PBE run on Hf3Cr2InGa5 [Pmmn] finished: lattice constant a = 5.397 angstrom, b-axis lattice constant = 8.981 angstrom, c-axis lattice parameter = 7.698 angstrom
rVV10 run on tin monoxide [Pmn21], (010) biaxial strain, ε = -1.2% finished: lattice constant a = 3.369 angstrom, b-axis lattice constant = 5.923 angstrom, c-axis lattice parameter = 3.880 angstrom, mass density = 5.780 g/cm^3, average nearest-neighbor distance ⟨dNN⟩ = 2.171 angstrom, shortest center-to-vertex distance in the O coordination polyhedron = 2.171 angstrom; vs experiment: unstrained SnO (tetragonal, P4/nmm): density 6.446 g/cm³